First-principles data

LAK on r2SCAN geometries predicts that a Zn atom (bonded to 4 O; 3.39 Å from the defect) at interstitial H (charge -1; as H on metal; nearest metals In at 1.8 Å, Ga at 2.0 Å, Zn at 2.0 Å, Ga at 2.8 Å and Ga at 3.1 Å) in amorphous indium gallium zinc oxide with an atomic ratio of In:Ga:Zn = 3:2:1 (remark: such values missed their lab check; a learned potential made the glass; usually not the lowest form at this charge) has a ⁶⁷Zn quadrupole coupling constant (C_Q) of 33.6 MHz. r2SCAN+rVV10 predicts that Sc-doped rocksalt Zn0.67Mg0.33O with Sc on 8.33% of cation sites and charge-compensating cation vacancies on 4.17% (stress-free, Zn26Mg16Sc4O48 SQS supercell, one configuration) has a cell volume normalised by the number of cation sites of 19.19 Å3. r2SCAN+rVV10 gives the reaction ZnEt* → Zn* + Et* (further dissociation; following ZnEt2 → ZnEt* + Et*; the grafted Zn is bonded to one N of the surface) on uncovered TiN(100) surface (A = 1.16 nm² per surface cell) (remark: its electronic state is in doubt; the initial surface has a lower form) a zero-point energy correction to the reaction energy of -0.07 eV. DFT-HSE06 predicts that a missing O atom near the interface of SiO2 with 4H-SiC(1-100) (layer: amorphous SiO2, distance from interface 1: 2.0 Å, bonded atoms: 2 Si) (remark: one site in one model; the carrier is trapped on other atoms nearby; this method missed its lab check) has an isotropic C-13 HFC of the atom with the most spin, q = -1 of 172.2 MHz. PBEsol ΔSCF on r2SCAN+rVV10 geometries gives a C atom (bonded to 3 H and C; 2.9 Å above the adsorbate-free surface's top heavy atom; one of 2 alike) of intact adsorbed SiH2(NEt2)2 on bare NiSi(010), in the setting Pnma, whose b is the shortest axis (coverage 0.44 per nm²) (remark: its lab check passed, but had no case like this; the thin slab distorts; the surface is metastable, as it has a lower form) a C 1s binding energy (referenced to the Fermi level, calibrated to one measured line) of 284.93 eV. rev-vdW-DF2 gives the decomposition Al(N(CH3)2)2(EtCp)(a) → Al(N(CH3)2)2(a) + EtCp(a) on the (10-11) facet of Ni2Al3, Al-terminated an Al-C bond length in the transition state (breaking bond) of 2.84 angstrom, a ν‡ (magnitude of the imaginary frequency, fixed slab) of 55 cm⁻¹, a total net Bader charge of the adsorbed species in the TS geometry of -2.04 e and a change in forward activation energy on including zero-point energy of -0.03 eV. r2SCAN+rVV10 predicts that one H atom on free-standing graphene with a six-atom hole (one ring) whose 6 rim atoms each carry one H (remark: barely checked against measurements) has an atomic binding energy at the strongest binding site (free-atom reference, exothermic positive) of 2.03 eV, an energy relative to ½ H2, at its deepest site of 0.29 eV and an energy relative to an adatom on the pristine sheet, at its deepest site of -1.18 eV. TASK on r2SCAN geometries gives Sb-doped MgZnO2 (Pmc2₁), 12.5% Sb_Mg, 2.6×10²¹ cm⁻³ (chemically ordered alloy, supercell of neutral dopants, lattice constants from undoped r2SCAN, m dopant site, SOC not included) (remark: not checked against measurements; the host is distorted throughout the cell; another form is close in energy, and other methods may prefer it; one dopant per cell can't show mixed charge states) a number of mobile carriers per dopant in the bands of the host of 0.00. r2SCAN+rVV10 gives the reaction Ge-Ge + HF → Ge-F + H-Ge of one molecule with one Ge-Ge bond in GeSe (amorphous) (minimum from a search over such bonds) (remark: this method missed its lab check on reaction energies; a learned potential made the glass) an energy change on reaction, starting from the free gas and the gas-free glass (negative when favoured) of -0.26 eV. DFT-PBEsol gives the band of the O-H stretch of OH bonded to Si (one mode per cell) at the reacting site before the step O-H* + SiMe3(NMe2) → O-SiMe3* + HNMe2 on 2×1-reconstructed (100) face of silicon with each row consisting of identically oriented OH–Si–Si–H dimers (in-plane cell area of 1.2 nm²) (remark: not checked against measurements) an IR band intensity per simulation cell (electric field along the surface normal) of 19 km/mol. LAK on r2SCAN geometries gives an H atom (of a hydroxyl; nearest O at 0.984 and 1.98 Å; its O has Ga at 1.93 Å (which has 5 O), In at 2.34 Å (6 O), In at 2.40 Å (5 O)) at interstitial H (charge -1; as a hydroxyl; nearest metals Ga at 2.4 Å, In at 2.5 Å, In at 2.7 Å, In at 2.9 Å and In at 3.0 Å) in amorphous indium-gallium oxide (2:1 In:Ga) (remark: such values missed their lab check, which had only other elements; a learned potential made the glass; the structure isn't a minimum in HSE06; it may ionize in a larger cell; metals trap two of the electrons, and in HSE06 such forms are almost never as stable as charge +1) a ²H quadrupolar coupling constant (C_Q) of 0.236 MHz and an asymmetry parameter of the nuclear quadrupole interaction of 0.04. DFT-r2SCAN predicts that a Ga atom (bonded to 4 O; 2.37 Å from the defect) at an O vacancy holding one H (charge -1; as H on metal; the missing O was bonded to 1 Ga and 3 Zn; nearest metals Ga at 1.6 Å, Zn at 1.7 Å, Zn at 2.1 Å, Zn at 2.2 Å and Zn at 3.0 Å) in amorphous gallium-zinc oxide (1:5 Ga:Zn) (remark: such values missed their lab check; a learned potential made the glass; it may ionize in a larger cell; metals trap two of the electrons, and in HSE06 such forms are almost never as stable as charge +1) has a C_Q (e²qQ/h) of ⁷¹Ga of 16.7 MHz and an asymmetry parameter of the nuclear quadrupole interaction of 0.21. HSE06 ΔSCF on r2SCAN+rVV10 geometries gives an N atom (in C12H29N3Ta; bonded to C and Ta) of the adsorbed product of the step O-H* + Ta(NtBu)(NEt2)3 → O-Ta(NtBu)(NEt2)2* + HNEt2 on hydroxyl-covered monoclinic HfO2(001) with a bridging OH density of 7.6 × 10¹⁴ cm⁻² (adsorbate coverage of 0.95 per nm²) (remark: not checked against measurements; the product may have lower forms) a core-level N 1s binding-energy shift (relative to N bonded to C and Ta in gaseous Ta(NtBu)(NEt2)3) of -0.14 eV. DFT-r2SCAN gives an O atom (bonded to 3 In; 2.96 Å from the defect) at interstitial H (charge -1; as H on metal; nearest metals In at 1.8 Å, In at 1.9 Å, Zn at 2.8 Å, Ga at 2.9 Å and Zn at 3.2 Å) in amorphous In-Ga-Zn oxide (In:Ga:Zn = 5:1:3) (remark: not checked against measurements; a learned potential made the glass; usually not the lowest form at this charge; without the cell's charged background, about 0.2 eV higher per unit of positive charge; with the core hole its sign may differ) an initial-state chemical shift of the O 1s binding energy from its mean in the defect-free film of -0.05 eV and a ΔE_B(O 1s, initial state) with respect to the same site in the defect-free cell of 0.11 eV. DFT-HSE06 gives carbon on the oxygen site with added fluorine near the interface of a-HfO2 on a-In2O3 (within non-crystalline In2O3, 6.4 Å from interface no. 1) (remark: one site in one model; includes a wider rearrangement of the stack; a lower state of another sort isn't counted; an unsure charge correction; its depth differs with its charge; not checked against measurements) a dissociation energy for release of a free F atom, E_F = E_VBM of a-In2O3 of 2.04 eV, an energy released on binding a free F atom, with the Fermi level at mid-gap of amorphous In2O3 of 3.06 eV and a detachment energy of fluorine as a free atom when the Fermi level lies at the conduction band edge of amorphous In2O3 of 4.08 eV. DFT-PBEsol gives a single Sn adatom on Ru(0001), with a full layer of H in fcc hollows (unreacted with the surface) (remark: the same calculation in r2SCAN+rVV10 missed its lab check; includes the adatoms' reaction with the surface's H; the program warned about an electronic state) an adatom binding energy E_b, free-atom reference (positive = bound) of 3.78 eV. rev-vdW-DF2//r2SCAN+rVV10 gives the reaction Cl* + H* → HCl(g) (recombinative desorption) at two top atoms that face each other across a trough (In-Cl and N-H) on otherwise clean (10-10)-oriented InN surface (A = 1.61 nm² per surface cell) (remark: r2SCAN+rVV10 missed its lab check on barriers; no saddle was found) an energy barrier of 2.84 eV. ωB97X-D3(BJ) gives the abstraction reaction Ru(cymene)(tmm) + CH3 -> Ru(cyclo[C(CH(CH3)2)CHCHC(CH2)CHCH])(tmm) + CH4 (gas phase) (cymene: p-cymene, tmm: trimethylenemethane) a Δ_rS(298 K, 1 bar) of -13.2 J/(mol K) and a change in zero-point energy on reaction of 4.6 kJ/mol. PBEsol on r2SCAN+rVV10 geometries predicts that an isolated TiO2(101) slab of 6 cation layers cleaved from bulk anatase (I41/amd) ((2×1) surface supercell, unpassivated, 1 La_Ti + 1 F_O per 39 Å², dopants in the subsurface (second) cation layer) (remark: not checked against measurements) has a solution energy (taking up hexagonal La2O3 and HF and giving off rutile TiO2 and H2O) of 0.678 eV per La and a Δ(E_vac,near − E_vac,far) on doping (faces near to and far from the dopants) of -0.59 eV. r2SCAN ΔSCF predicts that a Ga atom (neighbours O at 1.80, 1.85, 1.85 and 1.86 Å; nearest metal In at 2.98 Å; 3.42 Å from the defect) at an O vacancy (charge +2; the missing O was bonded to 2 Ga and 1 Zn; nearest metals Ga at 1.7 Å, Ga at 2.3 Å, Zn at 2.5 Å, Ga at 3.4 Å and Zn at 3.7 Å) in amorphous indium gallium zinc oxide with an atomic ratio of In:Ga:Zn = 2:3:1 (remark: not checked against measurements; a learned potential made the glass; includes a lasting rearrangement of the glass; without the cell's charged background, about 0.2 eV higher per unit of positive charge) has a Ga 2p chemical shift in binding energy, referenced to the average of all Ga sites in the defect-free film of -0.01 eV. r2SCAN on HSE06 geometries predicts that Sc on the Al site neighboring Ti on the Al site in wurtzite AlN (charge 0, spin 1/2, about Cs symmetry, nucleus: Ti with 4 N at 1.96 to 2.04 Å, part of the defect and with the most spin) (remark: not checked against measurements) has a ⁴⁷Ti QCC of -29.0 MHz. DFT-r2SCAN gives one additional Co atom in an amorphous SiO2 network carrying one OH group per six Si atoms (net charge -1, Fermi energy at midgap, cell average over ground-state sites) (remark: not checked against measurements; the glass is a bond-switching model) a solution energy relative to bulk Co of 3.63 eV and a solution energy relative to a free cobalt atom of -1.00 eV. DFT-r2SCAN predicts that a Zn atom (bonded to 4 O; 3.63 Å from the defect) at an O vacancy holding one H (charge -1; as H on metal; the missing O was bonded to 1 Ga and 3 Zn; nearest metals Ga at 1.8 Å, Zn at 2.6 Å, Zn at 2.6 Å, Zn at 2.7 Å and Ga at 2.8 Å) in amorphous gallium-zinc oxide (1:1 Ga:Zn) (remark: not checked against measurements; a learned potential made the glass; metals trap two of the electrons; includes a lasting rearrangement of the glass; without the cell's charged background, about 0.2 eV higher per unit of positive charge; with the core hole its sign may differ) has an initial-state chemical shift of the Zn 1s binding energy from its mean in the defect-free film of 0.07 eV and a ΔE_B(Zn 1s, initial state) with respect to the same site in the defect-free cell of 0.12 eV. PBEsol on HSE06 geometries gives a Si-on-Hf antisite defect neighboring Ti on the Hf site in zircon-type HfSiO4 (charge -1, spin 1/2, about Cs symmetry, nucleus: Si with 4 O at 1.62 to 1.63 Å, 3.41 Å from the atom with the most spin) (remark: the isotropic part lacks core polarization) an isotropic part of the ²⁹Si hyperfine tensor of -9.79 MHz and a ²⁹Si dipolar hyperfine coupling T (A∥ = a_iso + 2T) of -0.80 MHz.